Calculated properties

We ran SevenNet-0 (machine-learned potential) on PtLiCsF6 [P312] and found that its atomic volume is 18 Å3/atom.